Computed values

1. monoclinic V2NiS4 (010) surface (C2/m), 6.3 Å thick film: LDA work function 5.28 eV
2. tetragonal Pd2Nb (I4/mmm): HSEsol calculated band gap 0.00 eV